Simulation summary

## bare (0001)-oriented cobalt surface, surface Co atom (bonded to 9 Co, and to 2 C of the adsorbate; 0.1 Å above the adsorbate-free surface's top heavy atom; one of 2 alike) beside intact adsorbed pyrrole, surface coverage 1.19 nm⁻²
r²SCAN ΔSCF on r²SCAN+rVV10 geometries results
remark: its lab check passed, but had no case like this; about the mean of a spin-split line
cobalt 2p3/2 core-electron binding energy shift (ΔCEBE) from the same level in the substrate: -0.06 eV
initial-state contribution to the Co 2p3/2 core-level shift relative to the substrate peak: -0.26 eV
final-state (screening) contribution to the Co 2p3/2 binding energy shift from the substrate line: 0.20 eV

## Si-terminated bare CoSi₂(111) surface (outermost trilayer Si-Co-Si), surface Co atom (bonded to 7 Si, and to S of the adsorbate; 0.5 Å below the adsorbate-free surface's top heavy atom) beside intact adsorbed thiophene, surface coverage 0.91 nm⁻²
r²SCAN ΔSCF on r²SCAN+rVV10 geometries results
remark: its lab check passed, but had no case like this
cobalt 2p3/2 core-electron binding energy shift (ΔCEBE) from the same level in the substrate: -0.06 eV
initial-state contribution to the Co 2p3/2 core-level shift relative to the substrate peak: 0.02 eV
final-state (screening) contribution to the Co 2p3/2 binding energy shift from the substrate line: -0.08 eV